At the rev-vdW-DF2 level, the band of the bend of OH bonded to two Hf (the highest in wavenumber of 3 such; one mode per cell) at the reacting site after the step O-H* + O-MoO2Cl* → (O)2MoO2* + HCl (earlier: MoO2Cl2 binds at O-H and loses Cl as HCl) on hydroxylated monoclinic HfO2(001), with 7.6 bridging OH per nm² (1.1 nm² cell) (remark: such values missed their lab check in r2SCAN+rVV10; the product may have lower forms) shows a harmonic wavenumber of 1228 cm-1.